First-principles data

Crystal & System & Method & Remark & Energy of the transition state with respect to the neutral dangling bond plus free HCl [eV] \\
\hline
threefold-coordinated Si atom with one dangling bond and three Si neighbours, near the interface between HfO$_2$ and Si(001) & 0.6 Å into the Si from interface 1, the upper (001) face of Si against HfO2, total charge 0, reaction: Si• + HCl → Si-Cl + H & RPBE & one path at one site in one model; the bonds that change differ from those named; the released atom ends up bonded, not free; more than one step, with one saddle converged; no saddle lies above both ends; not checked against measurements & 1.90 \\